First-principles data

P_Si substitutional defect at the coincidence interface formed by the Si-terminated (111) surfaces of NiSi2 and zinc-blende SiC, on the most loosely packed Si site, 1.13 nm²/solute, 9:13 matched surface cells, rotated 13.9°, SiC strained by 2.9%/2.9%; DFT-r2SCAN (remark: not checked against measurements; an idealized interface, with no sites tried inside the SiC); segregation energy from a substitutional site in bulk NiSi2 (negative if bound): -0.80 eV
As on a Si site at the Si-terminated NiSi2(111)/N-terminated TiN(111) coincidence interface, solute at the most compressed of the Si sites, 0.88 nm² of interface per solute, matching 7:12 surface unit cells, rotated 10.9°, TiN at -2.8% and -2.8% strain; DFT-r2SCAN (remark: not checked against measurements; an idealized interface, with no sites tried inside the TiN); segregation energy from a substitutional site in bulk NiSi2 (negative if bound): 2.20 eV